DFT results

## ordinary In-O bond in the near-interface region of a-SiO2 on a-InGaZnO4, model 2, 0.4 Å into the amorphous SiO2 from interface 1, total charge 0, reaction: In-O + H2O → In-OH + H-O
r2SCAN+rVV10 results
remark: one path at one site in one model; the bonds that change differ from those named; an end point may not be fully relaxed; the start differs between HSE06 and r2SCAN; not checked against measurements
energy of the initial state relative to the neutral site alone and H2O in the gas: 0.02 eV